Simulation summary

| Crystal | Space group | Case | Theory | Remark | ΔE_sub [eV] |
|---|---|---|---|---|---|
| trigonal Pb₃S₂Se | P-3m1, no. 164 | As(S) defect, 1 in 8 | DFT-PBEsol | doubtful | 1.50 |
| trigonal AlInPAs | P3m1, no. 156 | S(P) defect, 1 in 9 | DFT-PBE | - | 0.36 |
| ZrSe₂ | - | Bi(Zr) defect in a sheet, 1 in 12 | DFT-PBEsol | - | 3.83 |
| tetragonal Ge₃C | P-4m2, no. 115 | B(C) defect, 1 in 8 | DFT-PBEsol | - | -1.43 |